DFT results

Formula & Space group & System & Functional & Remark & Result \\
\hline
K3SeO4F & I4/mcm & +1.5% [100]/[001] shear strain & DFT-r2SCAN & doubtful & hole eff. mass (directional harmonic avg.) 3.027 m_0 \\
CoNi5O8 & F-43m & +2% equibiaxial strain in (111) & DFT-PBEsol & doubtful & volume per atom 9.4 Å^3/atom \\
Rb2ReCl6 & Fm-3m & - & evGW@r2SCAN & - & 50th-percentile optical transition energy 12.89 eV \\
La2Ni4ZnAl3 & P-4m2 & - & DFT (LDA) & - & density of states N(E) averaged over approximately E_F ± 0.2 eV 0.781 states/eV per atom \\
lutetium chloride & P63/m & - & HSE06+D3 & doubtful: it relaxed to a cell whose proportions differ from the given one's by over 8% & calculated electronic band gap 5.46 eV \\
Mg6SSeTe4 & P3m1 & +3.38% [0001]/[11-20] shear strain & DFT-r2SCAN & - & conduction-band effective mass 0.28 m_0 \\
Zr4Co & Ibam & - & EAM (force field) & - & wavenumber of the lowest-lying optical phonon at the Brillouin zone centre (negative if imaginary) 42.51 cm^-1 \\
As2SeTe2 & R-3m & - & rVV10 & - & elastic stiffness coefficient c33 41.10 GPa; elastic stiffness coefficient c44 19.52 GPa; isotropic Poisson ratio (VRH) 0.248 \\
PtTa2S4Se2 & C2/m & -1.2% uniaxial strain along [010] & r2SCAN+D3(BJ) & - & first-shell S bond distance (max.) 2.603 angstrom; mean lateral strain ε_lat 0.191 % \\
BaSn2Te3 & P-3m1 & P3m1 order with 33% unlike pairs & GLLB-SC & - & calculated electronic band gap 1.14 eV \\
MgSc3Se & Cmcm & - & DFT-PBEsol & - & E_form -0.60 eV/atom \\
ordered Hg0.2Cd0.8S0.2Se0.8 & R3m & - & DFT-HSE06 & - & calculated electronic band gap 0.97 eV \\
Mg3Sn2Se2Te3 & C2/m & - & MACE-MPA-0 (machine-learned potential) & - & wavenumber of the lowest-lying optical phonon at the Brillouin zone centre (negative if imaginary) -58.40 cm^-1 \\
MnFeZrGe2 & I-4m2 & P = 3 GPa & SevenNet-l3i5 (machine-learned potential) & - & volume per atom 15.0 Å^3/atom \\
Y5CSe4 & I4/m & - & SevenNet-0 (machine-learned potential) & - & bulk modulus 73 GPa \\
ordered Sn0.5Si0.125Ge0.375 & Pmm2 & - & SevenNet-l3i5 (machine-learned potential) & - & E_form 0.05 eV/atom \\